monoclinic PdAu<sub>3</sub>Ga<sub>3</sub> in C2/m, monoclinic; r²SCAN; permittivity at 633 nm (ε1) -11; permittivity at 633 nm (ε2) 24
orthorhombic EuGa<sub>2</sub> in Imma, orthorhombic; r²SCAN; bulk modulus 55 GPa